Calculated properties

Within DFT-r2SCAN, trigonal Fr₃Ag₂F₉ (P3̄m1) is found to have an average atomic basin volume of francium from Bader analysis of 37.0 Å^3, an average atomic basin volume of silver from Bader analysis of 12.6 Å^3 and an average atomic basin volume of fluorine from Bader analysis of 15.3 Å^3. Within DFT-r2SCAN, triclinic Na₄PuO₄(OH)₃·2H₂O (P1̄) is found to have a C11 of 64.3 GPa, a C12 of 19.7 GPa, a C13 of 26.8 GPa, a C22 of 58.3 GPa, a C23 of 22.2 GPa and a C33 of 72.1 GPa.